First-principles data

[hybrid DFT (HSE06)] K2Ti2O5 in C2/m: theoretical band gap = 5.19 eV
[DFT (r2SCAN)] CrS in Fm-3m: density = 4.33 g/cm³, energy above competing phases = 2 meV/atom, cohesive energy = 4.11 eV/atom, states at Fermi level = 0.38 per eV per atom; vs experiment: CrS (phase not stated): density = 3.97 g/cm³ (powder), cohesive energy = 824 kJ/mol, or 4.27 eV per atom (heats of formation)
[DFT-PBEsol] RbSbClF₅ in #63: volume = 21.1 Å³ per atom
[DFT (r2SCAN)] Sr₂Ga₂I in #166: formation energy = -1.03 eV per atom
[DFT (r2SCAN)] Hg₂Pb in #180: magnetic moment = 0.00 μB per atom
[DFT (r2SCAN)] YScTe₂ in #166: formation energy = -1.39 eV per atom
[r²SCAN+rVV10] CsTaSeF4 in Ama2: theoretical band gap = 1.89 eV
[isotropic Eliashberg theory in r²SCAN] HfRhGe in #189: superconducting temperature by isotropic Eliashberg theory in r2SCAN = 3.2 K